DFT results

LiAgCl3 [R3c] by PBE+D4 -> calculated band-gap energy 0.0 eV
GeSi$_5$N$_8$ [R$\bar{3}$m, #166], at 12 gigapascals by HSE06@PBE -> calculated band-gap energy 3.9 eV
RbKBrI [P4/mmm, #123], under biaxial strain of +3.6% in the (001) plane, other dimensions fixed by revPBE+D3 -> calculated band-gap energy 4.0 eV
InSc$_2$N$_3$ [Immm, #71] by PBE -> calculated band-gap energy 1.1 eV
NbWSi$_2$ [Pmmm, #47], at 3 gigapascals by r2SCAN+rVV10 -> calculated band-gap energy 0.0 eV
clinoenstatite (MgSiO3) [P21/c], -1.6% biaxial strain in the (010) plane by r²SCAN -> calculated band-gap energy 5.8 eV [observed: unstrained MgSiO3 (enstatite, Pbca): band gap 8.8 eV (300 K, normal-incidence specular reflectance)]
1T-hafnium(IV) selenide [P$\bar{3}$m1, #164], +2.25% shear deformation between [11$\bar{2}$0] and [0001] by PBE+D3(BJ) -> calculated band-gap energy 0.2 eV [observed: unstrained HfSe2 (CdI2 type, P-3m1): band gap 1.13 eV (indirect, optical absorption)]
Ge$_2$SiN$_4$ [Imma, #74] by PBE -> calculated band-gap energy 2.4 eV
WMoS$_2$Te$_2$ [P$\bar{6}$m2, #187] by PBE (remark: doubtful: the gap is so narrow that the bands may be crossed or inverted) -> calculated band-gap energy 0.1 eV
Sn$_5$Ge$_5$Si$_2$ [Cm, #8], +1.8% shear deformation between [100] and [010] by PBE+D3(BJ) -> calculated band-gap energy 0.0 eV
TlBiSe$_2$ (thallium bismuth diselenide) [R$\bar{3}$m, #166] by GLLB-SC -> calculated band-gap energy 0.8 eV
HfTa$_4$N$_5$ [I4/mmm, #139], at 3 gigapascals by rVV10 -> calculated band-gap energy 0.0 eV
ilmenite TiFeO$_3$, uniaxial [0001] strain of +2% by PBE -> calculated band-gap energy 0.0 eV
Zn4TeSe3 [P-43m] by HSE06@PBE -> calculated band-gap energy 1.8 eV
Sn$_2$S$_3$Se [Cm, #8] by HSE06@PBE -> calculated band-gap energy 1.2 eV
HfS$_2$ (hafnium disulphide), two-dimensional (2D) nanosheet, uniaxial strain of +2% parallel to the shortest primitive vector, no Poisson relaxation by PBE -> calculated band-gap energy 1.4 eV